First-principles data

According to r2SCAN, a neutral missing Ag atom in Ag1 Al6 Sr1 in P4/mmm (32-atom cell, from the pure elements) has a formation energy E$_f$ of 1.3 eV.

At the r2SCAN+D3(BJ)-ATM level, a neutral C interstitial defect in Ca4 Sr3 Zn1 in P4/mmm (32-atom cell, from the pure elements) shows a formation energy E$_f$ of 0.4 eV.

According to LDA, neutral antisite Si on the Ge sublattice (6-fold site) in Ge2 Ni3 Si2 Zr1 in Pm (32-atom cell, from the pure elements) (remark: doubtful: it includes the strain energy of another functional's geometry) has a formation energy E$_f$ of -0.5 eV.

At the r2SCAN level, neutral antisite Ga on the Sc sublattice in Ga4 Sc1 Ti2 in I4/mmm (28-atom cell, from the pure elements) shows a formation energy E$_f$ of 2.9 eV.

According to HSE06, a neutral missing Se atom in a sheet of ordered Zr$_{0.5}$Ti$_{0.5}$SeTe (36-atom cell, from the pure elements) (remark: doubtful: it includes the strain energy of another functional's geometry) has a formation energy E$_f$ of 2.7 eV.

At the SCAN+rVV10 level, a neutral Mg vacancy (8-fold site) in Ba3SrMg4 in P4/mmm (32-atom cell, from the pure elements) (remark: doubtful: it includes the strain energy of another functional's geometry) shows a formation energy E$_f$ of 0.5 eV.

At the r2SCAN level, a neutral O interstitial defect in Al1 Fe8 in I4/mmm (27-atom cell, Al-rich) shows a formation energy E$_f$ of -1.4 eV.

At the r2SCAN+rVV10 level, a neutral missing Ge atom (site 7 of 10) in Ge5 Si2 in Cm (42-atom cell, Ge-rich) (remark: doubtful: it includes the strain energy of another functional's geometry) shows a formation energy E$_f$ of 3.1 eV.

According to r2SCAN, a neutral Ar interstitial in MgGdIn in P-62m (27-atom cell, from the pure elements) (remark: doubtful: it includes the strain energy of another functional's geometry) has a formation energy E$_f$ of 5.3 eV.

According to PBEsol, a neutral missing S atom (site 2 of 2) in a sheet of Pt3 S4 Se1 Te1 (36-atom cell, from the pure elements) has a formation energy E$_f$ of 1.9 eV.

According to SevenNet-l3i5 (machine-learned potential), a neutral Ge vacancy (next to 6 Nb and 3 Pd) in NbPdGe in P-62m (27-atom cell, from the pure elements) has a formation energy E$_f$ of 2.3 eV.

According to WC, neutral antisite Rh on the Si sublattice in Rh3 Si1 Zr2 in R$\bar{3}$m (24-atom cell, from the pure elements) (remark: doubtful: it includes the strain energy of another functional's geometry) has a formation energy E$_f$ of 1.8 eV.

At the r2SCAN level, a neutral C-on-N antisite (site 3 of 5) in Hf4Ti2CN5 in P1 (24-atom cell, from the pure elements) shows a formation energy E$_f$ of 1.3 eV.

At the PBEsol level, a neutral Ti-on-Hf antisite in HfZrTi3N5 in I4mm (50-atom cell, from the pure elements) shows a formation energy E$_f$ of -0.1 eV.

According to PBEsol, neutral antisite Mn on the Te sublattice (next to 2 Mn and 1 Ti) in a sheet of Mn1 Te6 Ti2 (27-atom cell, from the pure elements) (remark: doubtful: a label or description may not fit the structure that was computed) has a formation energy E$_f$ of 2.7 eV.

According to r2SCAN, a neutral Sb vacancy in CuSbSe in Pnma (24-atom cell, from the pure elements) (remark: doubtful) has a formation energy E$_f$ of 1.2 eV.

At the HSE06 level, neutral antisite Nb on the Al sublattice in Al2 Nb1 O9 Sr3 in P$\bar{3}$m1 (45-atom cell, from the pure elements) (remark: doubtful: it includes the strain energy of another functional's geometry) shows a formation energy E$_f$ of -5.3 eV.

At the r2SCAN+SOC level, neutral antisite In on the Ca sublattice in Al4 Au3 Ca2 In1 in P$\bar{4}$m2 (30-atom cell, from the pure elements) (remark: doubtful: it includes the strain energy of another functional's geometry) shows a formation energy E$_f$ of 2.6 eV.

At the mBEEF level, a neutral missing N atom (site 2 of 5) in Ga1 In5 N5 Sb1 in P3m1 (36-atom cell, from the pure elements) (remark: doubtful: it includes the strain energy of another functional's geometry) shows a formation energy E$_f$ of 1.7 eV.

At the PBEsol level, a neutral selenium antisite on the sulfur site in Rb2As2SSe3 in P1, #1 (supercell size: 32 atoms, reference: pure elements) shows a formation energy E$_f$ of 0.2 eV.

According to PET-MAD-S 1.6 (machine-learned potential), a neutral missing Sn atom (12-fold site) in La1 Rh1 Sn5 in P4/mmm (28-atom cell, from the pure elements) has a formation energy E$_f$ of 0.0 eV.

At the PBEsol level, a neutral Mo-on-V antisite (next to 8 Mo and 6 V) in V3Mo2Pd in P4/mmm (24-atom cell, from the pure elements) shows a formation energy E$_f$ of 0.3 eV.

According to PET-OMat-S (machine-learned potential), a neutral H interstitial defect in In2 Mg1 Zr9 in P4/mmm (24-atom cell, from the pure elements) has a formation energy E$_f$ of -0.8 eV.

At the PBEsol level, a neutral Ge vacancy in MgPtPdGe in F-43m (32-atom cell, from the pure elements) (remark: doubtful) shows a formation energy E$_f$ of 1.5 eV.

According to r2SCAN, a neutral missing Ge atom (site 4 of 8) in Ge2 Ni1 Pt1 Ti2 in Pm (48-atom cell, from the pure elements) has a formation energy E$_f$ of 4.0 eV.

At the PBEsol level, a neutral missing Mg atom (site 4 of 4) in In4 Mg7 Sn1 in P$\bar{3}$m1 (48-atom cell, from the pure elements) (remark: doubtful) shows a formation energy E$_f$ of 1.0 eV.

At the PBEsol level, a neutral Na-on-Mg antisite in KNaMg2P2 in P4mm (24-atom cell, from the pure elements) shows a formation energy E$_f$ of 1.8 eV.

According to HSE06, a neutral missing Pd atom (site 3 of 3) in Au2 Cu1 Pd5 in Pbam (32-atom cell, from the pure elements) (remark: doubtful: it includes the strain energy of another functional's geometry) has a formation energy E$_f$ of 1.3 eV.

According to HSE06, a neutral missing Ti atom in ordered Zr$_{0.5}$Ti$_{0.5}$Fe in P4/mmm (32-atom cell, from the pure elements) (remark: doubtful: it includes the strain energy of another functional's geometry) has a formation energy E$_f$ of 4.9 eV.

At the HSE06 level, a neutral Al vacancy (site 1 of 3) in Sr2CaAg2Al7 in C2/m (36-atom cell, from the pure elements) (remark: doubtful: it includes the strain energy of another functional's geometry) shows a formation energy E$_f$ of 1.5 eV.

According to r2SCAN+rVV10, a neutral S vacancy (site 6 of 7) in Hf3TiS7Se in Cm (36-atom cell, from the pure elements) (remark: doubtful: it includes the strain energy of another functional's geometry) has a formation energy E$_f$ of 3.5 eV.

At the optPBE-vdW level, a neutral missing Zr atom (14-fold site) in Fe1 Si2 Zr6 in P31m (27-atom cell, from the pure elements) (remark: doubtful: it includes the strain energy of another functional's geometry) shows a formation energy E$_f$ of 2.5 eV.